Within MACE-MPA-0 (machine-learned potential), NiAs-type niobium monosulfide is found to have a formation energy of -0.93 eV/atom.
Within PBEsol, a neutral vanadium vacancy defect (Va_V) in orthorhombic aluminum vanadate (space group Pnc2, #30) (24-atom cell) is found to have a net spin moment of the cell of 5 μB and a largest spin moment on one atom of 0.853 μB.
Within r2SCAN, palladium substituting for nickel (Pd_Ni) (next to 10 Ni and 2 Rh) in cubic RhNi₇ intermetallic (space group Fm3̄m, #225) (1 in 28) is found to have a density of states within about 0.4 eV of the Fermi level of 1.156 states/eV per atom, a spin polarisation near the Fermi level of -66.44 %, a net spin moment of the cell of 24.07 μB and a largest spin moment on one atom of 0.904 μB.
Within HISS, the (110) facet of tetragonal VRh₄Pt₄ intermetallic (space group I4/mmm, #139) (11.5 Å film) (remark: doubtful: it includes the strain energy of another functional's geometry) is found to have a surface energy of 2.21 J/m2.
The (112̄0) facet of trigonal Co₂NiSi₃ (cobalt nickel silicide) (space group P3̄m1, #164) (7.8 Å film) was studied in AM05, where its density of states within about 0.2 eV of the Fermi level equals 0.679 states/eV per atom.
Within optB88-vdW, the (010) facet of orthorhombic HfZrCu₃ intermetallic (space group Cmcm, #63) (12.6 Å film) is found to have a density of states within about 0.2 eV of the Fermi level of 0.565 states/eV per atom.
monoclinic CASN(100) surface (space group P2₁, #4) (9.8 Å film) was studied in r2SCAN, where its surface energy equals 1.64 J/m2.
Fluorine substituting for oxygen (F_O) (site 2 of 3) in orthorhombic Cs₂LiMnO₄ (cesium lithium manganese oxide) (space group Cmc2₁, #36) (1 in 16) was studied in r2SCAN+rVV10, where its net spin moment of the cell equals 9 μB and its largest spin moment on one atom equals 2.364 μB.
A neutral tungsten vacancy defect (Vac_W) (site 3 of 3) in orthorhombic W₃MoS₂Te₆ (space group Pmm2, #25) (24-atom cell, from the pure elements) was studied in SevenNet-0 (machine-learned potential) (remark: doubtful: it includes the strain energy of another functional's geometry), where its formation energy equals 0.82 eV.
Within r2SCAN+rVV10, bismuth substituting for tin (Bi_Sn) in cubic Ba₂ZrSnO₆ (barium zirconium tin oxide) (space group Fm3̄m, #225) (1 in 4) is found to have a substitution energy of 3.69 eV.
hexagonal Mn₂Co₂SiGe (space group P6̄m2, #187) was studied in MACE-MPA-0 (machine-learned potential), where its elastic constant C44 equals 43.89 GPa, its Poisson's ratio (Hill average) equals 0.290, its longitudinal speed of sound in a polycrystal equals 5.608 km/s, its transverse speed of sound in a polycrystal equals 3.051 km/s and its elastic Debye temperature equals 443.1 K.
Within optB86b-vdW, the (010) surface of Sr2CaAu (space group Pnma) (20.6 Å film) is found to have a calculated band gap of 0.00 eV.